Computed values

When MoO<sub>2</sub>Cl<sub>2</sub>* on Si-terminated tetragonal MoSi<sub>2</sub>(112) with Mo* preadsorbed at 19.4 nm⁻² (simulation cell of 1.24 nm² in the surface plane) is calculated with r2SCAN+rVV10//rev-vdW-DF2 (remark: the same calculation in rev-vdW-DF2 missed its lab check on clean surfaces; the surface itself rearranges; an adsorbed state may be short-lived; it may split as it lands), the surface binding energy of the adsorbate, E<sub>b</sub> (negative if bound) is -7.70 eV.

When O<sub>2</sub> on the aminated (001) surface of monoclinic HfO<sub>2</sub>, carrying 3.8 bridging NH<sub>2</sub> and 3.8 bridging OH groups per nm² (molecular adsorption, coverage 0.95 nm⁻²) is calculated with RPBE-D3//r2SCAN+rVV10 (remark: not checked against measurements; the surface is metastable, as it has a lower form), the adsorption energy, negative when adsorption is favourable is -0.10 eV.

When AlHMe2 adsorbed on bare NiAl(110) (molecular adsorption, coverage 1.08 nm⁻²) is calculated with r2SCAN+rVV10 (remark: this method missed its lab check; partly dissociated, with a bond stretched by over 18%; counts from the monomer, though the vapour can be largely dimers), the adsorption energy, negative when adsorption is favourable is -2.07 eV.

When SiMe3(OMe) adsorbed on amorphous SiO2 with 4.1 OH per nm² (molecular adsorption, coverage 0.69 nm⁻²) is calculated with CCSD(T)-corrected RPA+rSE//r2SCAN+rVV10 (remark: not checked against measurements; one small patch, and a learned potential made the glass; the surface is metastable, as it has a lower form), the adsorption energy, negative when adsorption is favourable is -0.94 eV.

We ran vdW-DF2 on AsMe3 adsorbed on bare Cu(111) (molecular adsorption, coverage 1.14 nm⁻²) (remark: the same calculation in r2SCAN+rVV10 missed its lab check) and found that its adsorption energy, negative when adsorption is favourable is -0.74 eV.

We ran r2SCAN+rVV10 on SiMe3(NEt2) adsorbed on 4H-SiC(0001), with one OH on each top Si atom (coverage 1.02 per nm², intact) (remark: not checked against measurements; an idealized termination) and found that its adsorption energy, negative when adsorption is favourable is -0.61 eV.

When CH2CNH adsorbed on Si-terminated TaSi2(10-12) is calculated with rev-vdW-DF2 (remark: this method missed its lab check), the surface binding energy of the adsorbate, E<sub>b</sub> (negative if bound) is -2.49 eV and the formation energy relative to CH<sub>4</sub>(g), NH<sub>3</sub>(g) and H<sub>2</sub>(g) is 1.81 eV.

We ran rev-vdW-DF2//r2SCAN+rVV10 on CF<sub>2</sub> on clean In<sub>0.5</sub>Ga<sub>0.5</sub>As(110) (molecular adsorption, coverage 0.69 nm⁻²) (remark: the same calculation in r2SCAN+rVV10 missed its lab check; the alloy is an ordered stand-in; a bond of the surface opens) and found that its adsorption energy, negative when adsorption is favourable is -1.35 eV.

We ran ωB97M-V//r2SCAN+rVV10 on BCl<sub>3</sub> on clean GaN(10-10) (molecular adsorption, coverage 1.01 nm⁻²) (remark: not checked against measurements; at best metastable, as a reacted form is lower in r2SCAN+rVV10) and found that its adsorption energy, negative when adsorption is favourable is -0.71 eV.

We ran r2SCAN+rVV10//rev-vdW-DF2 on CF<sub>2</sub>CO/Ir(211) (remark: the same calculation in rev-vdW-DF2 missed its lab check) and found that its surface binding energy of the adsorbate, E<sub>b</sub> (negative if bound) is -4.00 eV and its formation energy relative to H<sub>2</sub>O(g), CH<sub>4</sub>(g), HF(g) and H<sub>2</sub>(g) is 3.33 eV.

When CH<sub>4</sub> adsorbed on the hydroxylated (110) surface of rutile SnO<sub>2</sub> carrying 4.7 terminal and 4.7 bridging OH per nm² (molecular adsorption, coverage 0.78 nm⁻²) is calculated with r2SCAN+rVV10 (remark: not checked against measurements; depends on the slab's thickness), the adsorption energy, negative when adsorption is favourable is -0.17 eV.

We ran r2SCAN+rVV10 on GaMe3 adsorbed on fluorinated bixbyite Y2O3(111), with 3.1 bridging F per nm² (molecular adsorption, coverage 0.52 nm⁻²) (remark: not checked against measurements) and found that its adsorption energy, negative when adsorption is favourable is -1.87 eV.